DFT results

[MACE-MPA-0 (machine-learned potential)] MgGeSn₂O₆ (R3), Pb(Sn) center (site 2 of 2), 1-in-8 replacement: energy of substitution = 0.60 eV
[PET-OMat-S (machine-learned potential)] NbS (P3m1), Cr(Nb) center, 1-in-18 replacement: energy of substitution = 1.02 eV
[PET-MAD-S 1.6 (machine-learned potential)] AgRaLiAs₂ (F222): GH = 29.31 GPa, Young's modulus E in the Hill approximation = 73.74 GPa, ν_VRH = 0.258, longitudinal acoustic velocity (polycrystalline average) = 3.634 km s⁻¹, speed of sound (shear waves, polycrystal) = 2.075 km s⁻¹, elastic Debye temperature θD = 238.2 K
[LDA] Bi₂Sr₄O(100) (I4mm), 9.9 Å thick film: IP = 2.37 eV
[r2SCAN] CdAg₄Ge₂S₇ (Cc), Sn(S) center (site 7 of 7), 1-in-14 replacement: energy of substitution = 2.03 eV
[r2SCAN] Nb₂B (Pnnm): lattice parameter a = 5.130 Å, length of lattice vector b = 5.476 Å, lattice parameter c = 3.193 Å, ρ = 7.281 g/cc, avg. NN distance rNN = 2.240 Å, average nearest-neighbor distance around B (CN = 6) = 2.253 Å
[r²SCAN+D3(BJ)-ATM] Cu₂ThBa₂Se₅(010) (C2/m), 6.3 Å thick film: IP = 3.72 eV
[SOGGA] Cr₃Si (Pm3̄n), Nb(Cr) center, 1-in-24 replacement: average DOS within approximately ±0.4 eV of the Fermi level = 0.680 states/eV per atom
[HSE06] NiPtCoFe(100) (I4̄m2), 7.3 Å thick film (remark: doubtful: the cells may be in different spin or electronic states, so their differences needn't come from the stated change): average DOS within approximately ±0.2 eV of the Fermi level = 0.317 states/eV per atom, DOS spin polarization near EF = -29.68 %
[PBEsol] Al₄PtPd₅Ca₂ (Cmmm): GH = 62.53 GPa, Young's modulus E in the Hill approximation = 160.3 GPa, frequency of the highest optical mode at Γ in the computed cell = 399.1 1/cm, ν_VRH = 0.282, longitudinal acoustic velocity (polycrystalline average) = 5.324 km s⁻¹, speed of sound (shear waves, polycrystal) = 2.933 km s⁻¹
[OFR2] β-Ni₄Mo(100), 11.3 Å thick film (remark: doubtful: it includes the strain energy of another functional's geometry): surface energy σ = 3.03 J m⁻²
[LDA] SnPS3 (R-3), sheet, 2 layers: IP = 5.94 eV
[r2SCAN] AlMoTiC (P6₃mc), V(Mo)⁰ center, 32-atom simulation cell, with respect to the elemental phases: formation enthalpy = 3.40 eV
[PET-OMAD-S+D3(BJ) (machine-learned potential)] In₂Zn₅Te₈ (I4̄m2): bulk modulus K = 42 GPa
[HSE06] Al₅CoTa (P4/mmm), Pd(Co) center, 1-in-4 replacement: energy of substitution = -0.74 eV
[HSE06] HgGeSb₂(110) (I4̄2d), 4.5 Å thick film (remark: doubtful: it includes the strain energy of another functional's geometry): surface energy σ = 0.33 J m⁻²
[PET-OMAD-S (machine-learned potential)] Mg₂BeSeS₂ (Cm): V/N = 20.6 Å3/atom
[MACE-MPA-0 (machine-learned potential)] ordered Cd₀.₇₅Zn₀.₂₅S (P3m1), V(S)⁰ center (site 2 of 8), 48-atom simulation cell, with respect to the elemental phases: formation enthalpy = 2.50 eV
[PBEsol+DMFT] NiSrSiN (P4/nmm), O(N) center, 1-in-8 replacement: long-time d-shell moment in the paramagnet (maximum over sites) = 0.022 μB, largest equal-time local magnetic moment of any d shell = 0.714 μB
[r2SCAN] chalcopyrite CuInSe2 (I-42d), W substituting for In, 1 in 10: energy of substitution = 3.26 eV
[DD-r²SCANH] HfO2 (Pbcn): optical absorption threshold at 10 per micron = 7.792 eV, optical reflectivity at a wavelength of 589 nm = 10.52 %, index of refraction at 589 nm = 1.960, absorption index k at 589 nm = 0.000, index of refraction at 193 nm = 2.300, absorption index k at 193 nm = 0.000; vs experiment: HfO2 (phase not stated): refractive index 1.95 (infrared)
[rSCAN] ordered TlBr₀.₆I₀.₄ (C2/m), V(Tl)⁰ center (next to 4 Br, 2 I and 1 Tl), 30-atom simulation cell, with respect to the elemental phases (remark: doubtful: it includes the strain energy of another functional's geometry): formation enthalpy = 2.08 eV
[HSE06] Hf₃Ge₂ (P4/mbm), Cd(Hf) center (4-fold site), 1-in-18 replacement: average DOS within approximately ±0.4 eV of the Fermi level = 0.367 states/eV per atom
[LDA] AgCuAl3 (P-3m1), In substituting for Ag, 1 in 8: average DOS within approximately ±0.4 eV of the Fermi level = 0.332 states/eV per atom
[HSEsol] Sn₃In₃Au₃Pd (P3m1) (remark: doubtful): average DOS within approximately ±0.4 eV of the Fermi level = 0.275 states/eV per atom
[HSE06] In₃Ir₂, (0001) film, thickness ≈ 11 Å, Cd substituted for the outermost In: average DOS within approximately ±0.2 eV of the Fermi level = 0.318 states/eV per atom
[r²SCAN+D3(BJ)-ATM] CuZn3InS5 (P1): theoretical widest band gap in the vicinity of the Fermi level = 1.310 eV, theoretical E_gap (HOMO-LUMO) = 1.310 eV
[HLE16] CrZnLa₂O₆ (R3̄): largest atomic spin magnetic moment = 2.553 μB
[r²SCAN+rVV10] TaHfS₂Te₂ (P3m1), F(S) center (next to 3 Ta), 1-in-8 replacement (remark: doubtful: a reported test of magnetic order or of stability may not show what is said of it): average DOS within approximately ±0.4 eV of the Fermi level = 0.364 states/eV per atom
[HSE06] AlCuMg₂, (0001) film, thickness: approx. 13 Å, indexing: ordered cell, substitution: Ca for outermost Mg: work function = 2.69 eV
[HSE06] Zn₇SeTe₆ (R3m): theoretical widest band gap in the vicinity of the Fermi level = 1.657 eV, theoretical E_gap (HOMO-LUMO) = 1.657 eV
[HSE06] SrAuBi (F-43m), neutral Au vacancy, 24-atom cell: average DOS within approximately ±0.4 eV of the Fermi level = 0.158 states/eV per atom